First-principles data

Formula & Symmetry & Case & Theory & Remark & Calculated energy band gap [eV] \\
\hline
KLiGdF5 & P21/c & - & HSE06 & - & 9.3 \\
2H-molybdenum disulphide & P63/mmc, hexagonal & - & r²SCAN+rVV10 & - & 1.0 \\
LiBaGa2AlN4 & I4/m, tetragonal & - & r²SCAN+rVV10 & - & 2.6 \\
ScAl3N4 & Amm2 & - & HSE06 & - & 4.1 \\
KCdZn2(BO3)2F & P-31c, trigonal & - & an optimally tuned hybrid with spin-orbit coupling & - & 6.3 \\
Pa2UTa3C6 & P63/mcm, hexagonal & - & r2SCAN & - & 0.0 \\
CsNbSe2 & P63/mmc & - & DD-r²SCANH with spin-orbit coupling & - & 0.7 \\
TmCuO2 & P63/mmc, hexagonal & - & HSE06 & 4f levels left out & 4.0 \\
KAlTe2 & I-42d & - & G0W0 with spin-orbit coupling & - & 3.5 \\
CoPt4 & I4/mmm, tetragonal & - & PBEsol & - & 0.0 \\
BaBiCl5 & C2/c, monoclinic & - & HSEsol & - & 3.4 \\
AgMnO4 & I41/a & - & HSE06 & - & 1.4 \\
LiHf2N3 & Immm & - & HSE06 & - & 1.6 \\
LuSeCl & Pmmn & - & DD-RSH-CAM with spin-orbit coupling & - & 3.8 \\
Pa4HfV4Si3O28 & R3 & - & r2SCAN & - & 3.4 \\
Rh9As8 & Fm-3m & - & r²SCAN+rVV10 & - & 0.0 \\
Cu(N2)(AsF6) & P212121, orthorhombic & - & DD-r²SCANH with spin-orbit coupling & - & 7.7 \\
LiLaMo6Se6S2 & P1, triclinic & - & HSE06 & - & 1.4 \\
CuAl2PN4 & I-4, tetragonal & - & DD-r²SCANH with spin-orbit coupling & - & 4.1 \\
Ag2HgSI2 & Cmc21, orthorhombic & - & HSE06 & - & 2.4 \\
Bi2NiO4 & P21/c, monoclinic & - & HSE06 & - & 3.1 \\
SmPtSb & F-43m, cubic & - & HSE06 & 4f levels left out & 0.9 \\
Li2Ni12As7 & P-6, hexagonal & - & r²SCAN+rVV10 & - & 0.0 \\
ordered In0.375Ga0.375Al0.25As & I-43m, cubic & - & HSE06 & - & 1.4 \\
Cs2Ca2BiSb & Pmma, orthorhombic & - & r²SCAN+rVV10 & - & 1.8 \\
La3ThW6O24 & P1, triclinic & NSP calculation & HSE06 & - & 2.1 \\
KTi2N3 & Cmc21, orthorhombic & - & r2SCAN & - & 1.8 \\
Ba3HfSn2O9 & P4/mmm, tetragonal & - & HSE06 & - & 3.2 \\
Ga2GeO5 & Pbam, orthorhombic & - & HSE06 & - & 2.9 \\
PbMgGa2O4(OH)4 & Pm, monoclinic & - & HSE06+D3 & - & 3.3 \\
LiScHf4Zr15O39 & P1, triclinic & - & G0W0 with spin-orbit coupling & - & 2.7 \\
BaLa2GeS2 & P-3m1, trigonal & - & HSE06 & - & 0.0 \\